DFT results

Compound; System; Theory; Remark; Energy relative to the mean of the two neighbouring charge states (positive if this form is never stable) [eV]
low-density a-InGaZnO4 model with ρ = 4.75 g·cm⁻³; "O vacancy holding one H (charge 0; as H on metal; the missing O was bonded to 2 Ga and 1 Zn; nearest metals Zn at 1.7 Å, Ga at 1.7 Å, Ga at 2.7 Å, Ga at 3.6 Å and In at 3.8 Å)"; HSE06; "not checked against measurements; a learned potential made the glass; it may ionize in a larger cell"; 0.33
amorphous indium gallium zinc oxide with an atomic ratio of In:Ga:Zn = 1:3:2; "O vacancy holding one H (charge 0; as H on metal; the missing O was bonded to 1 In, 1 Ga and 1 Zn; nearest metals Zn at 1.9 Å, In at 2.2 Å, Ga at 2.9 Å, Zn at 3.3 Å and Zn at 3.7 Å)"; HSE06; "not checked against measurements; a learned potential made the glass"; 1.50
amorphous oxide of In and Ga in the atomic ratio 1:1; "O vacancy holding two H (charge +1; as H2; the missing O was bonded to 1 In and 2 Ga; nearest metals Ga at 1.8 Å, In at 2.1 Å, Ga at 3.0 Å, Ga at 3.0 Å and Ga at 3.2 Å)"; HSE06; "not checked against measurements; a learned potential made the glass; it may ionize in a larger cell"; 1.44
amorphous indium gallium zinc oxide with an atomic ratio of In:Ga:Zn = 1:1:2; "O vacancy (charge +1; the missing O was bonded to 2 In, 1 Ga and 1 Zn; nearest metals Ga at 1.9 Å, In at 2.1 Å, Zn at 2.5 Å, In at 2.7 Å and Ga at 3.0 Å)"; HSE06; "not checked against measurements; a learned potential made the glass"; 0.54
amorphous indium gallium zinc oxide with an atomic ratio of In:Ga:Zn = 1:3:6; "O vacancy (charge +1; the missing O was bonded to 1 Ga and 3 Zn; nearest metals Ga at 1.8 Å, Zn at 1.9 Å, Zn at 2.1 Å, Zn at 2.6 Å and Ga at 3.1 Å)"; HSE06; "not checked against measurements; a learned potential made the glass"; 0.75
amorphous oxide of Ga and Zn in the atomic ratio 1:1; "O vacancy holding one H (charge 0; as H on metal; the missing O was bonded to 2 Ga and 1 Zn; nearest metals Ga at 1.8 Å, Zn at 2.0 Å, Ga at 2.9 Å, Zn at 3.0 Å and Zn at 3.1 Å)"; HSE06; "not checked against measurements; a learned potential made the glass"; 0.84
amorphous oxide of Ga and Zn in the atomic ratio 1:5; "O vacancy (charge +1; the missing O was bonded to 4 Zn; nearest metals Zn at 1.6 Å, Zn at 2.1 Å, Zn at 2.7 Å, Zn at 2.7 Å and Ga at 3.2 Å)"; HSE06; "not checked against measurements; a learned potential made the glass"; 0.41
amorphous oxide of In and Zn in the atomic ratio 1:5; "O vacancy (charge +1; the missing O was bonded to 4 Zn; nearest metals Zn at 1.9 Å, Zn at 1.9 Å, Zn at 2.0 Å, Zn at 2.1 Å and Zn at 3.5 Å)"; HSE06; "not checked against measurements; a learned potential made the glass; it may ionize in a larger cell"; 1.31
amorphous indium gallium zinc oxide with an atomic ratio of In:Ga:Zn = 2:1:2; "O vacancy holding one H (charge 0; as H on metal; the missing O was bonded to 3 In and 1 Ga; nearest metals Ga at 1.8 Å, In at 2.4 Å, In at 2.5 Å, In at 2.6 Å and Ga at 3.4 Å)"; HSE06; "not checked against measurements; a learned potential made the glass; it may ionize in a larger cell"; 0.71
amorphous oxide of Ga and Zn in the atomic ratio 2:1; "O vacancy (charge +1; the missing O was bonded to 3 Ga; nearest metals Ga at 1.8 Å, Ga at 1.9 Å, Ga at 2.7 Å, Ga at 3.4 Å and Zn at 3.4 Å)"; HSE06; "not checked against measurements; a learned potential made the glass"; 0.55
amorphous Ga2O3 (a-Ga2O3); "O vacancy holding one H (charge 0; as H on metal; the missing O was bonded to 3 Ga; nearest metals Ga at 1.1 Å, Ga at 1.8 Å, Ga at 3.0 Å, Ga at 3.5 Å and Ga at 3.7 Å)"; HSE06; "not checked against measurements; a learned potential made the glass"; 1.27
amorphous In-Ga-Zn oxide (In:Ga:Zn = 3:1:1); "O vacancy (charge +1; the missing O was bonded to 4 In; nearest metals In at 1.9 Å, In at 2.1 Å, In at 2.3 Å, In at 2.8 Å and Zn at 3.8 Å)"; HSE06; "not checked against measurements; a learned potential made the glass; the structure isn't a minimum in HSE06"; 0.86
amorphous oxide of Ga and Zn in the atomic ratio 1:2; "O vacancy (charge +1; the missing O was bonded to 4 Zn; nearest metals Zn at 1.7 Å, Zn at 1.7 Å, Zn at 2.2 Å, Zn at 3.2 Å and Zn at 3.3 Å)"; HSE06; "not checked against measurements; a learned potential made the glass; the structure isn't a minimum in HSE06"; 0.60
amorphous oxide of In and Ga in the atomic ratio 3:1; "O vacancy (charge +1; the missing O was bonded to 3 In; nearest metals In at 2.1 Å, In at 2.3 Å, In at 2.4 Å, In at 2.8 Å and Ga at 3.7 Å)"; HSE06; "not checked against measurements; a learned potential made the glass; it may ionize in a larger cell"; 0.28
amorphous indium gallium zinc oxide with an atomic ratio of In:Ga:Zn = 1:2:1; "O vacancy (charge +1; the missing O was bonded to 1 In, 1 Ga and 1 Zn; nearest metals Ga at 1.9 Å, Zn at 2.0 Å, In at 2.6 Å, In at 3.1 Å and Ga at 3.4 Å)"; HSE06; "not checked against measurements; a learned potential made the glass"; 0.29
amorphous In-Ga oxide (In:Ga = 1:5); "O vacancy holding one H (charge 0; as H on metal; the missing O was bonded to 3 Ga; nearest metals Ga at 1.8 Å, Ga at 2.0 Å, Ga at 2.7 Å, Ga at 3.1 Å and Ga at 3.4 Å)"; HSE06; "not checked against measurements; a learned potential made the glass"; 0.75
amorphous indium gallium zinc oxide with an atomic ratio of In:Ga:Zn = 2:3:1; "O vacancy (charge +1; the missing O was bonded to 1 In and 2 Ga; nearest metals Ga at 1.7 Å, In at 2.1 Å, Ga at 2.6 Å, Ga at 2.6 Å and Ga at 3.4 Å)"; HSE06; "not checked against measurements; a learned potential made the glass"; 0.86
amorphous oxide of Ga and Zn in the atomic ratio 5:1; "O vacancy holding one H (charge 0; as H on metal; the missing O was bonded to 3 Ga; nearest metals Ga at 1.8 Å, Ga at 1.9 Å, Ga at 2.8 Å, Ga at 2.9 Å and Zn at 3.4 Å)"; HSE06; "not checked against measurements; a learned potential made the glass; the structure isn't a minimum in HSE06"; 1.78
amorphous In-Ga oxide (In:Ga = 2:1); "O vacancy (charge +1; the missing O was bonded to 2 In and 2 Ga; nearest metals In at 1.8 Å, Ga at 2.0 Å, In at 2.3 Å, Ga at 2.8 Å and Ga at 3.4 Å)"; HSE06; "not checked against measurements; a learned potential made the glass; it may ionize in a larger cell"; 0.98